Simulation summary

formula & system & theory & remark & result \\
\hline
HiPr-amd adsorbed on Al/Cu-terminated θ-CuAl2(101) & HiPr-amd: N,N'-diisopropylacetamidine & rev-vdW-DF2 & - & adsorption zero-point energy difference, adsorbed minus free state 0.07 eV; Bader charge on the adsorbate (net) -0.15 e; adsorption-induced work function change at a coverage of one adsorbate per 1.88 nm² -1.31 eV; harmonic ν$_{max}$ of the adsorbate 3479 cm^-1 \\
InGaZnO4 (R3m) with V on 11.1% of the In sites (1.4×10²¹ cm⁻³) & crystal with Ga and Zn in separate layers, periodic array of neutral dopants, at the undoped r2SCAN lattice, site symmetry m, no spin-orbit coupling & r2SCAN meta-GGA & not checked against measurements; another form is close in energy, and other methods may prefer it; the relaxation didn't fully converge & second-lowest minority-spin V d conduction-band level, mean energy above the VBM 5.29 eV; minimum of the second-lowest minority-spin V d-derived conduction-band level relative to the valence band maximum 4.70 eV; top of the second-lowest minority-spin d level of V in the conduction band relative to E$_{V}$ 6.33 eV; filling of the second minority-spin V d level counted up from the lowest, in the conduction band 0.0 %; V site share of the second-lowest spin-minority V d resonance in the conduction band 48 % \\
bare NiSi(010), in the setting Pnma, whose b is the shortest axis & C atom (bonded to 3 H and N; one of 8 alike) of intact adsorbed Sn(NMe2)4, coverage 0.44 per nm² & r2SCAN on r2SCAN+rVV10 geometries & the thin slab distorts; the surface is metastable, as it has a lower form; at best metastable, as a reacted form is lower; a charge-transfer final state, so the main line may lie higher & atoms-in-molecules (AIM) charge on C with the core vacancy present and its charge counted -0.76 e; Bader electrons gained by the adsorbate upon core-hole creation (overestimates the charge transfer) 0.51 \\
Al2O3 on GaN(0001) & Ga atom (bonded to 2 N at 1.97 to 2.00 Å, 1 O at 2.19 Å and 1 Al at 2.52 Å; 2.1 Å from the defect's centre; 0.6 Å into the GaN from the interface at the Ga face (0001) of GaN) at an N vacancy (charge +1; 1.5 Å into the GaN from the interface at the Ga face (0001) of GaN) in a stack & PBEsol ΔSCF on HSE06 geometries & atoms' shifts narrowly missed their lab check; one small model of the interface; the glass has partly ordered; includes a wider rearrangement of the stack; atoms move off their sites & Ga 2p BE shift (reference: mean line position inside defect-free GaN) 0.35 eV; initial-state contribution to the Ga 2p core-level shift relative to the mean line position inside defect-free GaN 0.43 eV; ΔE$_{B}$(Ga 2p), final-state component, referred to the average line inside the GaN in the defect-free structure -0.08 eV \\
reaction Sc(Me-amd)3* → Sc(Me-amd)2* + Me-amd* on Al/Sc-terminated Al3Sc(111) precovered with 10.3 Sc per nm² & 2.03 nm² cell, Me-amd: N,N'-dimethylacetamidinate & r2SCAN+rVV10//rev-vdW-DF2 & the same calculation in rev-vdW-DF2 missed its lab check on clean surfaces' barriers; the surface itself rearranges; may include the slab's own magnetism; the program warned about an electronic state & activation barrier relative to the adsorbed reactant 0.25 eV; TS energy vs. gas-phase reactant -6.88 eV; coverage-induced shift of the transition-state energy from its clean-surface value, both relative to the gas phase -4.37 eV \\
Ge vacancy with added 3 H near the interface of pseudomorphic Si0.5Ge0.5 on Si(001) & 3.5 Å into the Si0.5Ge0.5 from interface 1 & r2SCAN meta-GGA & one site in one model; a nearby site is lower; a lower state of another sort isn't counted; not checked against measurements & binding energy (positive if bound) relative to 3 separate atoms of interstitial H 8.1 Å into the Si0.5Ge0.5 (Fermi level at the VBM of Si0.5Ge0.5) 5.86 eV \\
a-GaZnO (Ga:Zn = 1:5) & Zn atom (bonded to 4 O at 1.92 to 2.03 Å), defect-free, quenched sample 6 & r2SCAN meta-GGA & such values missed their lab check; a learned potential made the glass & ⁶⁷Zn quadrupole coupling constant (C_Q) 11.0 MHz; η$_{Q}$ 0.74 \\
surface reaction Co(CH$_{3}$N(CH$_{3}$)CH$_{2}$CHN(CH$_{3}$)CH$_{3}$)Cl$_{2}$(ads) → CoCl$_{2}$(ads) + CH$_{3}$N(CH$_{3}$)CH$_{2}$CHN(CH$_{3}$)CH$_{3}$(ads) on Si-terminated CoSi$_{2}$(111) & - & r2SCAN+rVV10//rev-vdW-DF2 & the same calculation in rev-vdW-DF2 missed its lab check; a bond is so stretched that an adsorbate may be little more than its pieces & activation barrier relative to the adsorbed reactant 0.34 eV \\